## CaCdF4 (space group P4/mmm, tetragonal), +1.6% biaxial (100) strain at constant perpendicular cell length
MS2 results
conduction-band effective mass: 0.51 mₑ

## cubic AlLaO3 (space group Pm-3m), +2% uniaxial strain along [110]
r²SCAN+D3(BJ)-ATM+SOC results
conduction-band effective mass: 0.54 mₑ

## ScCu3In2O6 (space group C2/m, monoclinic), +1.6% biaxial (001) strain at constant perpendicular cell length
WC results
conduction-band effective mass: 0.60 mₑ

## zinc-blende AlP (space group F-43m), +3.6% uniaxial strain along [110], other dimensions held
PBE results
remark: doubtful: the result may have an error that comes from the set-up or the analysis
conduction-band effective mass: 0.35 mₑ

## monoclinic HfO2 (space group P21/c), -2.25% biaxial strain in the (001) plane
PBEsol results
conduction-band effective mass: 1.22 mₑ

## InGa3Se3S (space group P3m1, trigonal), under 3 GPa pressure
PBE+D3 results
conduction-band effective mass: 0.11 mₑ

## Sn2SSe (space group Pmn2_1, orthorhombic), -1.5% isotropic strain within the (010) plane
rev-vdW-DF2 results
remark: doubtful
conduction-band effective mass: 0.23 mₑ

## HfTi3O8 (space group Pmmm, orthorhombic)
vdW-DF-C09 results
remark: doubtful
conduction-band effective mass: 0.90 mₑ

## GaScBN3 (space group P3m1, trigonal)
optB88-vdW results
conduction-band effective mass: 0.26 mₑ

## bronze-phase TiO2, +1.2% strain applied along the [001] axis
GFN1-xTB (tight binding) results
remark: doubtful
conduction-band effective mass: 2.43 mₑ
experiment: unstrained TiO2 (anatase, I41/amd): electron mass = 1 m_e (single crystal)

## CdMgTe2 (space group P3m1, trigonal), +1.6% isotropic strain within the (0001) plane
GLLB-SC results
conduction-band effective mass: 0.14 mₑ

## RbPbI2Br (space group Pmmm, orthorhombic), under 4 GPa pressure
PBE+D3(BJ) results
conduction-band effective mass: 0.27 mₑ

## ScBN2 (space group P3m1, trigonal)
SCAN results
remark: doubtful
conduction-band effective mass: 0.87 mₑ

## BaSrZr2O6 (space group Fm-3m, cubic)
LDA results
conduction-band effective mass: 0.47 mₑ

## K2LiVS4 (space group Fddd), +1% biaxial strain in the (001) plane
r²SCAN+rVV10 results
conduction-band effective mass: 1.67 mₑ

## GaAlO3 (space group Cm, monoclinic), -1.6% isotropic strain within the (001) plane
PBE results
conduction-band effective mass: 0.32 mₑ